First-principles data

crystal  method  remark  result
Mo monomer on monolayer MoS2  transition-state theory on HSE06//r2SCAN+rVV10 with r2SCAN+rVV10's prefactor  the same calculation in r2SCAN+rVV10 missed its lab check on barriers; functionals disagree on its spin; only a scale, as the barrier is under 3 kT  site-to-site jump frequency per path along the easiest direction at 250 °C 2e+11 s⁻¹; site-to-site jump frequency per path along the easiest direction at 400 °C 3.7e+11 s⁻¹
lone magnesium adatom on the graphene surface  transition-state theory on PBEsol  the same calculation in r2SCAN+rVV10 missed its lab check on barriers; the prefactor is assumed, and may be tenfold off; only a scale, as the barrier is under 3 kT  site-to-site jump frequency per path along the easiest direction at 25 °C 5.1e+12 s⁻¹; site-to-site jump frequency per path along the easiest direction at 100 °C 6.7e+12 s⁻¹; site-to-site jump frequency per path along the easiest direction at 250 °C 9.8e+12 s⁻¹; site-to-site jump frequency per path along the easiest direction at 400 °C 1.3e+13 s⁻¹
single W atom adsorbed on bare Si(100) in the p(2×2) asymmetric-dimer reconstruction  transition-state theory on PBEsol with r2SCAN+rVV10's prefactor  the same calculation in r2SCAN+rVV10 missed its lab check on barriers; it lies within the top layers, so is no ordinary adatom; assumes that the spin changes freely along the path  site-to-site jump frequency per path along the easiest direction at 25 °C 4.1e-31 s⁻¹; site-to-site jump frequency per path along the easiest direction at 100 °C 2.2e-22 s⁻¹; site-to-site jump frequency per path along the easiest direction at 250 °C 2e-12 s⁻¹; site-to-site jump frequency per path along the easiest direction at 400 °C 6.6e-07 s⁻¹
single Cu adatom on a pseudomorphic Cu overlayer one atomic layer thick on Ta(110)  transition-state theory on RPBE  not checked against measurements; the adatom is metastable, as it's lower once it enters or rearranges the surface; the adatom is partly embedded, or the surface buckles under it; the added element's arrangement is assumed; the prefactor is assumed, and may be tenfold off; only a scale, as the barrier is under 3 kT  site-to-site jump frequency per path along the easiest direction at 25 °C 7.6e+11 s⁻¹; site-to-site jump frequency per path along the easiest direction at 100 °C 1.5e+12 s⁻¹; site-to-site jump frequency per path along the easiest direction at 250 °C 3.3e+12 s⁻¹; site-to-site jump frequency per path along the easiest direction at 400 °C 5.5e+12 s⁻¹